{"compound": "amorphous Zn73In27 oxide", "method": "r2SCAN+rVV10", "remark": "a learned potential made the glass", "density (d) [g/cm³]": 5.884, "Young's modulus [GPa]": 89.2, "average cation coordination": 4.45, "average bond distance [angstrom]": 2.034, "per-atom formation energy [eV atom⁻¹]": -1.59}
{"compound": "amorphous silicon-arsenic-tellurium-selenium (11.5 at.% Si, 39 at.% As, 41.1 at.% Te and 8.4 at.% Se)", "method": "HSE06 hybrid DFT", "remark": "a learned potential made the glass", "calculated gap without tail states [eV]": 1.59}
{"compound": "amorphous cobalt-phosphorus alloy (82 at.% Co and 18 at.% P)", "method": "r2SCAN meta-GGA", "remark": "a learned potential made the glass", "density (d) [g/cm³]": 8.227, "average coordination number": 12.2, "average bond distance [angstrom]": 2.485, "per-atom formation energy [eV atom⁻¹]": -0.0790}
{"compound": "amorphous Al61B39 oxynitride with 23% N", "method": "r2SCAN+rVV10", "remark": "a learned potential made the glass", "density (d) [g/cm³]": 2.734, "Young's modulus [GPa]": 132, "average cation coordination": 3.88, "average bond distance [angstrom]": 1.699, "per-atom formation energy [eV atom⁻¹]": -2.50}
{"compound": "amorphous indium-silicon-selenium (17 at.% In, 19 at.% Si and 64 at.% Se)", "method": "r2SCAN meta-GGA", "remark": "a learned potential made the glass", "low-frequency dielectric constant": 10.1}
{"compound": "a-La₂₈.₆Al₈Si₃.₆O₅₅N₄.₈", "method": "r2SCAN meta-GGA", "remark": "a learned potential made the glass", "low-frequency dielectric constant": 22.3}
{"compound": "a-Al₂₉.₆B₁₄.₆O₃₄.₆N₂₁.₂", "method": "r2SCAN+rVV10", "remark": "a learned potential made the glass", "density (d) [g/cm³]": 2.854, "Young's modulus [GPa]": 168, "average cation coordination": 3.96, "average bond distance [angstrom]": 1.743, "per-atom formation energy [eV atom⁻¹]": -2.26}
{"compound": "amorphous Zn50Ge30In20 oxide", "method": "r2SCAN with HSE06's shift", "remark": "a learned potential made the glass", "index of refraction (n) for 633 nm light": 1.933}